With rev-vdW-DF2, we obtain for CH3CH(CH3)NCHCH adsorbed on Ni/Si-terminated NiSi(111) a shortest bond from adsorbate C to surface Si of 1.96 Å, a shortest bond from adsorbate N to surface Si of 1.83 Å, a longest C-C bond length within the adsorbate of 1.53 Å and a longest C-N bond length within the adsorbate of 1.50 Å.